{"formula": "bare TiN(100) vs. amorphous Al2O3 (7.2 OH nm⁻²)", "case": "initial uptake of MoOCl4 after the inhibitor acetic acid (100 Pa; a layer with a one-molecule gap in each cell wherever it stays), precursor at 10 Pa", "xc": "transition-state theory on rev-vdW-DF2//r2SCAN+rVV10 (no better than guessing on published processes)", "remark": "this method missed its lab check on sticking probabilities; first steps on ideal surfaces, not a film's selectivity; one patch of a glass that a learned potential made; the slab has a lower form; this approach missed its lab check on selectivity; uptake on TiN(100) is rough", "log₁₀(r(TiN(100))/r(Al2O3)), T = 250 °C": 13.3}
{"formula": "amorphous Al2O3 on amorphous InGaZnO4", "case": "Al atom (bonded to 4 O at 1.74 to 1.80 Å; 1.9 Å into the amorphous Al2O3 from the interface) in a stack", "xc": "PBEsol ΔSCF on HSE06 geometries", "remark": "atoms' shifts narrowly missed their lab check; one small model of the interface; the frozen core made Al's shifts 12% off in test molecules", "Al 2p binding energy shift relative to the average inside the amorphous Al2O3 [eV]": 0.04, "initial-state (IS) term of the Al 2p core-level shift (CLS) with the mean line inside the amorphous Al2O3 taken as zero [eV]": 0.06, "final-state screening component of the Al 2p XPS shift from the mean line in the bulk-like region of the amorphous Al2O3 [eV]": -0.02}
{"formula": "monoclinic HfO2(010) film with Mo(110) top and bottom electrodes and 5.6 × 10¹⁴ cm⁻² of extra oxygen", "case": "Hf atom (bonded to 7 O at 2.08 to 2.27 Å; 3.1 Å into the monoclinic HfO2(010) from the electrode's outer plane) in a stack", "xc": "r2SCAN ΔSCF", "remark": "atoms' shifts narrowly missed their lab check; one small model of the interface; a final state screened by an electron from the metal, up to 1 eV under the poorly screened one; the oxide's binding energies are probably too high", "Fermi-referenced Hf 4f binding energy of the solid minus the vacuum-referenced value for HfF4 gas [eV]": -8.32}
{"formula": "InGaZnO4 in the amorphous phase", "case": "O atom (bonded to 4 In; 3.72 Å from the defect) at an O vacancy holding two H (charge 0; as two H on metals; the missing O was bonded to 3 In and 1 Zn; nearest metals In at 2.1 Å, In at 2.3 Å, Zn at 2.3 Å, In at 2.4 Å and Zn at 2.9 Å)", "xc": "HSE06 on r2SCAN geometries", "remark": "such values missed their lab check; a learned potential made the glass; includes a lasting rearrangement of the glass", "¹⁷O quadrupole coupling C_Q (eQV_zz/h) [MHz]": -1.38}
{"formula": "MoOCl3 adsorbed on the Si-terminated Mo3Si(110) surface", "xc": "r2SCAN+rVV10//rev-vdW-DF2", "remark": "the same calculation in rev-vdW-DF2 missed its lab check on binding energies", "harmonic free energy of adsorption at 10 Pa and 200 °C [eV]": -1.66, "harmonic free energy of adsorption at 10 Pa and 300 °C [eV]": -1.33, "harmonic free energy of adsorption at 10 Pa and 400 °C [eV]": -1.02}
{"formula": "free-standing hexagonal BN monolayer with one N atom replaced by Sb", "xc": "HSE06", "remark": "depends on the cell's size; a lower bound, as the guest's own compounds aren't counted; not checked against measurements", "B-rich formation energy for charge state q = 0, with antimony supplied from solid Sb [eV]": 3.63, "N-rich formation energy for charge state q = 0, with antimony supplied from solid Sb [eV]": 6.30}
{"formula": "amorphous SiO2 surface bearing 4.1 OH groups per nm²", "case": "reaction O-H* + O-MoOCl3* → (O)2MoOCl2* + HCl (later ligand exchange; following O-H* + MoOCl4 → O-MoOCl3* + HCl; the grafted Mo is bonded to one O and one OH of the surface), 1.45 nm² cell", "xc": "transition-state theory on rev-vdW-DF2//r2SCAN+rVV10", "remark": "r2SCAN+rVV10 missed its lab check on barriers; one patch of a glass that a learned potential made", "log10 of the rate constant in s⁻¹ at 100 °C": -0.1, "log10 of the rate constant in s⁻¹ at 200 °C": 2.5, "log10 of the rate constant in s⁻¹ at 300 °C": 4.3, "log10 of the rate constant in s⁻¹ at 400 °C": 5.5}
{"formula": "amorphous Si3N4 surface with 4.3 NH2 nm⁻² and 4.3 NH nm⁻²", "case": "reaction C11H19O2* + H2 → Hthd + H* at a full inhibitor layer of 2,2,6,6-tetramethyl-3,5-heptanedione (enol) (bound by Hthd + NH2* → C11H19O2* + NH3; 1.7 per nm²), 1.16 nm² cell", "xc": "ωB97M-V//r2SCAN+rVV10", "remark": "r2SCAN+rVV10 missed its lab check on layers' densities and losses; its edge-sharing tetrahedra may be unusually reactive; one patch of a glass that a learned potential made; the slab has a lower form", "ΔEr for forming the adsorbed products from the non-interacting reactants [eV]": 0.46, "overall energy change of reaction from isolated reactants to isolated products [eV]": 1.37, "energy of desorption of the volatile product [eV]": 0.91}